DFT results

compound & symmetry & system & method & remark & result \\
\hline
hydroxylated β-Ga$_{2}$O$_{3}$(010) (terminal OH: 5.8 nm⁻², bridging OH: 5.8 nm⁻²) after 0.7 OH → Br substitutions per nm² & - & 1.37 nm² cell & r2SCAN+rVV10 & - & N$_{broken}$ (back bonds, per cell) 0.0 \\
nitrogen vacancy near the interface of silicon (001) with Si$_{2}$N$_{2}$O & - & 2.6 Å into the amorphous Si2N2O from interface 2, at a site bonded to 3 Si & HSE & one site in one model; one charge is only metastable; the defect moves or rebonds away from this site; a lower state of another sort isn't counted; this method missed its lab check; includes rebonding & E − E$_{v}$ of Si for the vertical -1 → 0 transition 0.32 eV; structural relaxation energy after vertical charging, q = -1 to q = 0 1.08 eV; mass-weighted displacement ΔQ between charge states 0 and -1 3.3 amu^½ Å \\
TiO$_{2}$:Sc,Sb (α-PbO$_{2}$ type, 2 Sc_Ti + 2 Sb_Ti per 8 f.u.) & - & lowest arrangement found, stress-free & DFT-LDA & the same calculation in r2SCAN+rVV10 missed its lab check; the α-PbO2-type cell is partly reconstructed; these methods wrongly put other TiO2 phases below rutile; the α-PbO2-type cell's phonons weren't tested & energy with the rutile phase taken as zero -63.0 meV per formula unit \\
3C-CSi & F$\bar{4}$3m & N interstitial, 3C polytype, charge 0, spin 1/2, about C2v symmetry, nucleus: Si with 4 C at 1.85 to 1.89 Å, 4.41 Å from the atom with the most spin, mean of 4 alike & DD-PBE0 on HSE06 geometries & the isotropic part lacks core polarization & ²⁹Si isotropic hf coupling (A$_{xx}$ + A$_{yy}$ + A$_{zz}$)/3 -8.38 MHz; ²⁹Si anisotropic hyperfine parameter b (with A∥ = a + 2b) -1.13 MHz \\
α-quartz SiO2 & P3221 & vanadium (V, which isn't a vacancy) on Si's site, net spin 0 μB at charge +1 and 1 μB at charge 0 & DD-r2SCAN & such values missed their lab check & reorganisation energy λ for q = +1, starting at the q = 0 equilibrium geometry 1.36 eV; HR factor, q = +1, starting at the q = 0 geometry 23; effective phonon energy at charge +1, +1/0 configuration coordinate 49 meV; reorganisation energy λ for q = 0, starting at the q = +1 equilibrium geometry 1.40 eV; HR factor, q = 0, starting at the q = +1 geometry 24; effective phonon energy at charge 0, +1/0 configuration coordinate 50 meV \\
gas-phase dissociative electron attachment e⁻ + InMe2(GeH3) → InMe(GeH3) + CH3⁻ & - & - & r2SCAN-D4//ωB97X-D3(BJ) & not checked against measurements & thermochemical threshold at 0 K 2.52 eV \\
gaseous nOctSH & - & name: 1-octanethiol & r2SCAN-D4//ωB97X-D3(BJ) & - & IP_ad 8.22 eV \\
dissociation of adsorbed CH$_{2}$C into adsorbed CHC and H on the Co/Si-terminated CoSi$_{2}$(110) surface & - & - & harmonic transition-state theory on rev-vdW-DF2 & this method missed its lab check on barriers & log10(k$_{f}$/s⁻¹) at 200 °C 2.1; log10(k$_{f}$/s⁻¹) at 300 °C 4.0; log10(k$_{f}$/s⁻¹) at 400 °C 5.4; log10 k$_{b}$ (s⁻¹ per site, unit coverages) at 300 °C 6.4 \\